DFT results

tetragonal LiZnSbO4 in I-4, tetragonal was studied in TASK (remark: doubtful), where its directional harmonic mean hole mass ⟨1/mh*⟩⁻¹ equals 5.338 m0.
K2HfCl4Br2 in I4/m was studied in AM05 (remark: doubtful), where its directional harmonic mean hole mass ⟨1/mh*⟩⁻¹ equals 2.168 m0.
Within AK13, Y4ScAlN6 in C2/m is found to have a directional harmonic mean hole mass ⟨1/mh*⟩⁻¹ of 0.477 m0.
tetragonal Zr2Co2BiSb in P-4m2, tetragonal ((1,1) superlattice) was studied in vdW-DF2, where its directional harmonic mean hole mass ⟨1/mh*⟩⁻¹ equals 1.395 m0, its Voigt–Reuss–Hill shear modulus equals 54.97 GPa, its Hill Young's modulus EH equals 140.2 GPa, its Poisson's ratio νH in the Hill approximation equals 0.275, its longitudinal acoustic velocity (polycrystalline average) equals 4.617 km/s and its aggregate shear-wave velocity VS equals 2.573 km/s.
Within EV93, trigonal BaSrAl4O8 in P-31m, trigonal is found to have a directional harmonic mean hole mass ⟨1/mh*⟩⁻¹ of 2.545 m0.
orthorhombic Al2NP in Pmc2_1, orthorhombic was studied in mBJ, where its directional harmonic mean hole mass ⟨1/mh*⟩⁻¹ equals 0.510 m0.
rhombohedral Zr2Pt2PbSi in R3m, rhombohedral was studied in DFT-PBEsol, where its directional harmonic mean hole mass ⟨1/mh*⟩⁻¹ equals 0.453 m0, its Voigt–Reuss–Hill shear modulus equals 62.73 GPa, its Hill Young's modulus EH equals 165.0 GPa, its elastic modulus C11 equals 237.4 GPa and its elastic modulus C12 equals 109.5 GPa.
MgCd2ZnTe4 in Cm was studied in PBEsol+D3, where its directional harmonic mean hole mass ⟨1/mh*⟩⁻¹ equals 0.268 m0 and its mixing enthalpy with respect to Cm Cd3ZnTe4 and Cm Mg3ZnTe4 equals 1.647 meV/atom.